Calculated properties

When CaLaAu4 (space group Imm2) is calculated with DFT-r2SCAN, the B0 is 79 GPa.
When Sc2SbTe (space group P4/mmm) is calculated with r2SCAN+rVV10, the B0 is 72 GPa.
When C5H6N10O (space group P-1) is calculated with r2SCAN+rVV10, the B0 is 21 GPa.
We ran r2SCAN+U on Ba3Fe2IrO9 (space group P-3m1) and found that its B0 is 141 GPa.
When Yb3Cu6Sn5 (space group Immm) is calculated with DFT-r2SCAN, the B0 is 81 GPa.
When CdBeSe2 (space group Cm) is calculated with DFT-r2SCAN, the B0 is 62 GPa.
When TiCuSi (space group P-62m) is calculated with DFT-r2SCAN, the B0 is 151 GPa.
We ran DFT-r2SCAN on Er3O2F5 (space group Pnma) and found that its B0 is 121 GPa.
We ran DFT-r2SCAN on Ca8Pd2Sn (space group C2/m) and found that its B0 is 31 GPa.
When NaNbS6 (space group Cc) is calculated with DFT-r2SCAN, the B0 is 24 GPa.
We ran r2SCAN+U on FeIn2SnO6 (space group P1) and found that its B0 is 170 GPa.
We ran r2SCAN+U on Mg4VO5 (space group I4/m) and found that its B0 is 171 GPa.
We ran DFT-r2SCAN on Fe2Ir3 (space group R-3m) and found that its B0 is 275 GPa.
We ran DFT-r2SCAN on Bi2ScInO6 (space group R3) and found that its B0 is 87 GPa.
When CuU3O10 (space group P-1) is calculated with DFT-r2SCAN, the B0 is 95 GPa.
When TaNb2Au (space group Cmmm) is calculated with DFT-r2SCAN, the B0 is 187 GPa.
We ran DFT-r2SCAN on La2OS2 (space group P2_1/c) and found that its B0 is 81 GPa.
When Y3Ru2Cu (space group P4/mmm) is calculated with DFT-r2SCAN, the B0 is 97 GPa.
We ran DFT-r2SCAN on NiRh2Ir8 (space group C2/m) and found that its B0 is 342 GPa.
We ran DFT-r2SCAN on La2CoIr3Si4 (space group P-4m2) and found that its B0 is 141 GPa.
We ran DFT-r2SCAN on ScPdIn (space group P-62m) and found that its B0 is 106 GPa.
When La2Sc2Ga2O (space group I4/mmm) is calculated with DFT-r2SCAN, the B0 is 64 GPa.
We ran DFT-r2SCAN on TiZnAl2 (space group P4/mmm) and found that its B0 is 117 GPa.
We ran DFT-r2SCAN on TiFe4Si3 (space group P4/mmm) and found that its B0 is 264 GPa.
We ran DFT-r2SCAN on Y2PtAgAl4 (space group Amm2) and found that its B0 is 101 GPa.
We ran r2SCAN+U on xanthiosite (Ni3(AsO4)2) (space group P21/c) and found that its B0 is 135 GPa.
We ran DFT-r2SCAN on Ba3Y2F12 (space group P4/mbm) and found that its B0 is 61 GPa.
We ran r2SCAN+rVV10 on C4H12Cu2F4N2O4 (space group C2/c) and found that its B0 is 21 GPa.
We ran DFT-r2SCAN on Ca2NiRuSn4 (space group Amm2) and found that its B0 is 72 GPa.
When MnCr3Se8 (space group R-3m) is calculated with r2SCAN+rVV10, the B0 is 43 GPa.
When Ca2Pd3AuGa4 (space group P-4m2) is calculated with DFT-r2SCAN, the B0 is 89 GPa.
We ran r2SCAN+rVV10 on BeCN2 (space group Cm) and found that its B0 is 120 GPa.